Calculated properties

hexagonal ruthenium (space group P6_3/mmc, #194) (hydrostatic tensile loading) was studied in PBEsol (remark: not checked against measurements; in r2SCAN an instability sets in before the peak), where its ideal hydrostatic tensile strength (first maximum of the true stress) equals 50.9 GPa and its nominal mean linear strain at the stress peak equals 14 %.

A surface Rh atom (bonded to 9 Rh, and to Br of the adsorbate; level with the adsorbate-free surface's top heavy atom; one of 3 alike) beside adsorbed atomic Br on bare Rh(111) (coverage 1.01 per nm²) was studied in r²SCAN ΔSCF on r²SCAN+rVV10 geometries, where its EB(Rh 3d5/2) (EF = 0, calibrated to one experimental line) equals 306.87 eV, its EB(Rh 3d5/2) − EB(substrate Rh 3d5/2) equals -0.35 eV, its Rh 3d5/2 core-level shift excluding final-state screening, relative to the same line of the substrate equals -0.41 eV and its core-hole screening contribution to the Rh 3d5/2 BE shift relative to the substrate signal equals 0.06 eV.

Within binary-encounter-Bethe (BEB) theory on Hartree-Fock orbitals with an ωB97M-V threshold, gaseous ZnCl(OAc) (name: (acetato)chlorozinc) (remark: not checked against measurements) is found to have a total electron-impact ionization cross section at 100 eV of 12.1 Å², a total electron-impact ionization cross section at 200 eV of 10.3 Å², a total electron-impact ionization cross section at 500 eV of 6.52 Å² and a total electron-impact ionization cross section at 1000 eV of 4.11 Å².

MoF6 adsorbed on clean copper (111) surface (A = 0.88 nm² per cell) was studied in RPBE//r²SCAN+rVV10 (remark: not checked against measurements), where its adsorption energy for molecular (undissociated) adsorption, negative if favourable equals 0.02 eV.

An O atom (bonded to 2 In, 1 Ga and 1 Zn; 2.94 Å from the defect) at an O vacancy (charge +2; the missing O was bonded to 2 In and 2 Ga; nearest metals Ga at 2.0 Å, Ga at 2.3 Å, In at 2.5 Å, In at 2.5 Å and Ga at 3.0 Å) in a-InGaZnO4 obtained at a quenching rate of 3 K ps⁻¹ was studied in HSE06 on r²SCAN geometries (remark: such values missed their lab check; a learned potential made the glass), where its C_Q (e²qQ/h) of ¹⁷O equals 4.47 MHz.

rs-AlN with 50 cation% Y (zero external stress, random alloy modelled by one Al24Y24N48 SQS) was studied in PBEsol (remark: the same calculation in r2SCAN+rVV10 missed its lab check), where its energy relative to the wurtzite-type (B4) structure equals 153.5 meV per formula unit.

An O atom (bonded to C, and to Hf of the surface; accepting an H bond from O) of intact adsorbed acetylacetone (enol) on bare monoclinic HfO2(-111) (coverage 0.76 per nm²) was studied in HSE06 ΔSCF on r²SCAN+rVV10 geometries (remark: its lab check passed, but had no case like this; at best metastable, as a reacted form is lower), where its O 1s binding energy (referenced to the vacuum level of the adsorbate-free surface, calibrated to one measured line) equals 536.59 eV and its EB(O 1s) − EB(substrate O 1s) equals 1.10 eV.

A Hf atom (in C6H17HfN2O; bonded to O and 2 N, and to 2 O of the surface) of the adsorbed product of the step O-Hf(NEtMe)3* + H2O → O-Hf(NEtMe)2(OH)* + HNEtMe (earlier: Hf(NEtMe)4 binds at O-H and loses NEtMe as HNEtMe) on α-cristobalite SiO2 (101) with silanol number αOH = 4.9 nm⁻² (single silanols) (at a coverage of 0.61/nm²) was studied in r²SCAN ΔSCF on r²SCAN+rVV10 geometries (remark: not checked against measurements; the product may have lower forms; less sure for a transition metal in a compound), where its Hf 4f7/2 BE shift (ref. Hf bound to 4 N in gaseous TEMAH) equals 1.01 eV, its initial-state part of the Hf 4f7/2 shift (relative to Hf bonded to 4 N in gaseous Hf(NEtMe)4) equals 1.24 eV and its final-state (screening) part of the Hf 4f7/2 shift (relative to Hf bonded to 4 N in gaseous Hf(NEtMe)4) equals -0.23 eV.

Within HSE06 ΔSCF on r²SCAN+rVV10 geometries, an O atom (in C5HF6O2, which has no bond to the surface; bonded to C; accepting an H bond from O; one of 2 alike) of reacted hexafluoroacetylacetone (enol) (split into C5HF6O2 (with no bond to the surface) and H (on O)) on hydroxylated α-Al2O3(0001), with 15.3 bridging OH per nm² (coverage 0.73 per nm²) (remark: its lab check passed, but had no case like this; other products may be lower) is found to have an O 1s binding energy (referenced to the vacuum level of the adsorbate-free surface, calibrated to one measured line) of 535.74 eV and an EB(O 1s) − EB(substrate O 1s) of 1.59 eV.

the gas-phase dissociative electron attachment e⁻ + SiF4(PMe3) → SiF4⁻ + PMe3 was studied in ωB97M-V//ωB97X-D3(BJ) (remark: not checked against measurements), where its 0 K thermochemical limit for the reaction equals 0.55 eV.

An O atom (bonded to 4 Zn at 1.88 to 2.14 Å) in gallium zinc oxide (amorphous, 1 Ga per 5 Zn) (sample 1, generated by quenching, no defect introduced) was studied in HSE06 on r²SCAN geometries (remark: such values missed their lab check; a learned potential made the glass), where its C_Q (e²qQ/h) of ¹⁷O equals 2.54 MHz.

Within r²SCAN+rVV10 on r²SCAN geometries, an extra Li atom in amorphous SiOₓ with x = 1.5 (EF = Eg/2 above the VBM) (remark: not checked against measurements; the glass is a bond-switching model) is found to have an equilibrium charge state of 1 e.

Within LAK on r²SCAN geometries, an O atom (neighbours Zn at 1.93 Å (which has 4 O), In at 2.07 Å (5 O), In at 2.16 Å (5 O); 2.56 Å from the defect) at interstitial H (charge -1; as H on metal; nearest metals In at 1.9 Å, Zn at 2.0 Å, In at 2.0 Å, Ga at 3.2 Å and In at 3.5 Å) in amorphous In-Ga-Zn oxide (In:Ga:Zn = 4:1:1) (remark: such values missed their lab check; a learned potential made the glass; usually not the lowest form at this charge; the sign means little, as η is near 1) is found to have a C_Q (e²qQ/h) of ¹⁷O of 2.86 MHz and a quadrupole asymmetry parameter η of 0.96.

The reaction Pb (adatom) + Ge (top layer) → Pb (top layer) + Ge (adatom) (an adatom's exchange into the top layer) on clean Si(001)-2x1, Ge top layer (A = 2.36 nm² per surface cell) was studied in RPBE//r²SCAN+rVV10 (remark: not checked against measurements), where its reaction energy (negative = exothermic) equals 0.76 eV and its ΔEr (product at best site found) equals 0.36 eV.

La-site Cr (Cr_{La}) in hexagonal lanthanum oxide (lowest-energy structure taken separately for each charge) was studied in HSE06 (remark: the supercell may bias an open shell's anisotropy; a charge isn't stable at this strain; not checked against measurements), where its defect level E(0/-1) − Ev, (001) biaxial strain of +2% equals 2.526 eV.

An In atom (bonded to 5 O at 2.10 to 2.20 Å) in amorphous form of In2O3 (sample 4, generated by quenching, no defect introduced) was studied in r2SCAN (remark: such values missed their lab check, which had only other elements; a learned potential made the glass), where its ¹¹⁵In quadrupolar coupling constant C_Q equals -149 MHz and its quadrupole asymmetry parameter η equals 0.69.

Within HSE06, ZrO2 in the polar orthorhombic Pca2_1 structure doped with Sn at 6.25% of cation sites and containing uncompensated O vacancies at 3.12% of O sites (unstressed, one Zr30Sn2O62 special quasi-random structure, single-domain, long axis labelled 1, positive 3 along the polarization relative to the fluorite parent phase) (remark: not checked against measurements) is found to have an elastic tensor component C44 of 80 GPa, an elastic tensor component C55 of 72 GPa and an elastic tensor component C66 of 100 GPa.

Within PBEsol + non-self-consistent spin-orbit coupling on rescaled r²SCAN geometries, a freestanding (100) thin film (t = 3.1 nm) of cubic gold (space group Fm-3m, #225) (conduction along [011] at 300 K, 15 atomic planes thick) (remark: not checked against measurements) is found to have a G_ball/W of 34.8 G₀/nm, a specific ballistic conductance Gb/A of 0.881 ×10¹⁵ S/m², a bulk-normalized ballistic conductance per area of 0.961 and a σ/σ_bulk (same constant τ) of 0.910.

Within unimolecular rate theory on r²SCAN-D4//PBE0-D3(BJ), gaseous RuO2 (10 Pa in 100 Pa N2) (remark: the same calculation in ωB97M-V missed its lab check on main-group rates; the fastest channel needs a change of spin, so may be far slower; the program warned about an electronic state; spin-orbit coupling is treated only roughly) is found to have a log10(k_max / s⁻¹) for total one-step unimolecular decomposition at 100 °C, with k_max an upper bound of -62.1, a log10(k_max / s⁻¹) for total one-step unimolecular decomposition at 200 °C, with k_max an upper bound of -46.9, a log10(k_max / s⁻¹) for total one-step unimolecular decomposition at 300 °C, with k_max an upper bound of -37.1 and a log10(k_max / s⁻¹) for total one-step unimolecular decomposition at 400 °C, with k_max an upper bound of -30.2.

Within PBEsol ΔSCF on r²SCAN+rVV10 geometries, a surface Si atom (bonded to 2 Si and 4 Ti, and to C of the adsorbate; level with the adsorbate-free surface's top heavy atom) beside reacted hexafluorobutadiene (split into C4F3 (on Si and Ti) and 3 × F (on Ti)) on clean (001)-oriented C54 TiSi2 surface (at a coverage of 0.64/nm²) (remark: its lab check passed, but had no case like this; the thin slab distorts; the surface is metastable, as it has a lower form; other products may be lower) is found to have an EB(Si 2p3/2) (EF = 0, calibrated to one experimental line) of 99.60 eV and an EB(Si 2p3/2) − EB(substrate Si 2p3/2) of 0.44 eV.

Within optB88-vdW//rev-vdW-DF2, the reaction Co(CO)* → Co* + CO* on Si-terminated CoSi2(111) precovered with 2.7 Co per nm² (in-plane cell area 1.12 nm²) (remark: this method puts whole depositions too far uphill; the program warned about an electronic state) is found to have a ΔE_rxn (species adsorbed separately) of -0.11 eV.

The 13 non-hydroxyl O atoms (those within 4 Å of the defect) at interstitial H (charge +1; as a hydroxyl; nearest metals Zn at 2.4 Å, In at 2.7 Å, Ga at 2.8 Å, In at 2.8 Å and Zn at 3.0 Å) in amorphous In-Ga-Zn-O (In:Ga:Zn = 5:1:3) was studied in r2SCAN (remark: not checked against measurements; a learned potential made the glass; without the cell's charged background, about 0.2 eV higher per unit of positive charge), where its average initial-state O 1s core-level binding energy shift relative to the same atoms in the defect-free structure equals 0.08 eV.

Within PBEsol on r²SCAN+rVV10 geometries, a vacuum-separated HfO2 (101) slab containing 6 cation planes and constructed from the tetragonal structure (space group P42/nmc) (indexed with a = 3.6 Å, b = 3.6 Å, c = 5.2 Å, clean slab, 1 Hf replaced by Mg in the middle layers, with 1 O vacancy, per 45 Å² cell) (remark: not checked against measurements; includes the doped film's leaving its phase) is found to have a solution energy (taking up rock-salt MgO and giving off monoclinic HfO2) of -0.057 eV per Mg and a magnitude of the doping-induced change in the vacuum-level step of 0.13 eV.

O2 as a molecular interstitial in an amorphous oxide with cation composition Ga:Zn = 1:1 (at a void-edge site hosting molecular O2 (S = 1) at q = 0, neither O coordinated to a metal) was studied in r2SCAN (remark: a learned potential made the glass; not checked against measurements, and a related check on crystals missed; one site in one model), where its effective correlation energy U equals 0.11 eV.